Crystal	Space group	Case	Functional	Remark	Surface energy σ [J m⁻²]
LaAlO3	I4/mcm	(112) surface	r2SCAN meta-GGA	-	1.67
ThGa2Si2	P6_3/mmc	(0001) surface plane	r2SCAN meta-GGA	-	0.83
MgCdTe2	P-4m2	(001) surface	r2SCAN+rVV10	-	0.46
KBa6TaSi6F42	R-3	(10-10) surface plane	r2SCAN meta-GGA	-	0.30
FePd3	P4/mmm	(103) surface plane	r2SCAN meta-GGA	-	1.72
Ba3Cu4P2	P-3m1	(10-12) surface plane	r2SCAN+rVV10	-	0.79
Y2BiInS6	Ibca	(111) surface	r2SCAN meta-GGA	-	0.40
ScSnO2	R-3m	(0001) surface plane	r2SCAN meta-GGA	-	0.44
Ba10V6O25	P-6	(0001) surface plane	r2SCAN+rVV10	may be polar	1.00
cubic barium titanium oxide	-	(210) surface plane	r2SCAN+rVV10	-	1.37
Dy2O3	P-3m1	(01-12) surface	r2SCAN meta-GGA	-	1.23
Pt3AgSn4	P-3m1	(10-10) surface plane	r2SCAN meta-GGA	-	0.87
CdBe4Te5	P2_1	(101) surface plane	r2SCAN+rVV10	-	0.48
BiSnNb2S4	P-3m1	(0001) surface plane	r2SCAN+rVV10	-	0.24
TaNbC2	R-3m	(10-14) surface plane	r2SCAN meta-GGA	-	1.62
PrNiBi	F-43m	(100) surface plane, no spin	r2SCAN+rVV10	may be polar	1.24
Ti2Os3Ge	P-3m1	(11-20) surface plane	r2SCAN meta-GGA	-	2.76
LiZn2AlO4	Pmn2_1	(230) surface plane	r2SCAN meta-GGA	-	1.11
HfTi2N3	P6_3/mmc	(10-10) surface plane	r2SCAN meta-GGA	-	1.92
Cs3LiCu2Te2S	Cmcm	(110) surface plane	r2SCAN meta-GGA	-	0.18
Tl10Sr12O17	C2/m	(20-1) surface plane	r2SCAN meta-GGA	-	0.08
HfZnGaAl	Pmmm	(111) surface plane	r2SCAN meta-GGA	-	1.46
MgCoGa2	I4/mmm	(110) surface plane	r2SCAN meta-GGA	-	0.47
Tl2Cd7Te10	C2	(201) surface	r2SCAN+rVV10	-	0.39